ZrLiNaSe₃ (space group C2/m, no. 12) | GW (G0W0@r2SCAN) | calculated band gap 2.22 eV
AlTi₄GeN₂ (space group P6̄m2, no. 187) | r2SCAN+D3(BJ)-ATM | density of states within about 0.2 eV of the Fermi level 0.424 states/eV per atom
GeBiSe₃ (space group P3̄1m, no. 162) | optB88-vdW | volume 29.2 Å³/atom
MoRu2Ni (space group P-6m2) | r2SCAN | resistivity times mean free path, ρλ (in the basal plane) 5.486 10⁻¹⁶ Ω m² | resistivity times mean free path, ρλ (along c) 6.635 10⁻¹⁶ Ω m²